DFT results

amorphous Si3N4 with surface densities of 4.3 NH2 and 4.3 NH per nm², reaction N-[C2H6ClSi]* + HfCl4 → N-HfCl3* + [C2H6ClSi]Cl at a full inhibitor layer of dichlorodimethylsilane (bound by SiMe2Cl2 + H* → SiC2H6Cl* + HCl; 2.6 per nm²), less one molecule per cell,, surface cell area 1.16 nm²; r2SCAN+rVV10 (remark: an unconfirmed saddle; one patch of a glass that a learned potential made; the slab has a lower form); Bader charge of the reacting N atom at the transition state -1.84 e; Bader charge of the reacting Si atom at the transition state 2.83 e; Bader charge of the reacting Hf atom at the transition state 2.51 e; Bader charge of the reacting Cl atom at the transition state -0.67 e